Calculated properties

Calculations on Hg3Al2S6 (R3) with LAK yield a computed band-gap energy of 1.7 eV.